According to r2SCAN, sodalite-type Sr4Al6O12S has a largest squared electromechanical coupling factor for thickness-shear vibration of 11.8 %, a thin-film piezo coefficient e31f (max.) of 0.73 C m⁻² and a maximum energy harvesting figure of merit of 6.2 GPa.

At the r2SCAN level, Au3P11 (Cm) shows a largest squared electromechanical coupling factor for thickness-shear vibration of 0.7 %, a thin-film piezo coefficient e31f (max.) of 0.20 C m⁻² and a maximum energy harvesting figure of merit of 0.29 GPa.

At the r2SCAN+rVV10 and r2SCAN level, ZnIn4P4S (R3m, #160) shows a largest squared electromechanical coupling factor for thickness-shear vibration of 0.0 %, a thin-film piezo coefficient e31f (max.) of 0.04 C m⁻² and a maximum energy harvesting figure of merit of 0.01 GPa.

At the r2SCAN+rVV10 and r2SCAN level, Cd3Se2S (Cc) shows a largest squared electromechanical coupling factor for thickness-shear vibration of 3.4 %, a thin-film piezo coefficient e31f (max.) of 0.30 C m⁻² and a maximum energy harvesting figure of merit of 1.0 GPa.

According to r2SCAN, BaBAsO5 (P3121) has a largest squared electromechanical coupling factor for thickness-shear vibration of 0.9 %, a thin-film piezo coefficient e31f (max.) of 0.27 C m⁻² and a maximum energy harvesting figure of merit of 0.9 GPa.

At the r2SCAN+rVV10 and r2SCAN level, Cd3BeSe4 (P-43m, #215) shows a largest squared electromechanical coupling factor for thickness-shear vibration of 1.1 %, a thin-film piezo coefficient e31f (max.) of 0.17 C m⁻² and a maximum energy harvesting figure of merit of 0.3 GPa.

According to r2SCAN, InNb3(PO4)6 (R3, #146) has a largest squared electromechanical coupling factor for thickness-shear vibration of 0.2 %, a thin-film piezo coefficient e31f (max.) of 0.19 C m⁻² and a maximum energy harvesting figure of merit of 0.38 GPa.

At the r2SCAN+U and HSE06 level, Na5MnO4 (Pmn2_1, #31) shows a largest squared electromechanical coupling factor for thickness-shear vibration of 7.0 %, a thin-film piezo coefficient e31f (max.) of 0.36 C m⁻² and a maximum energy harvesting figure of merit of 1.9 GPa.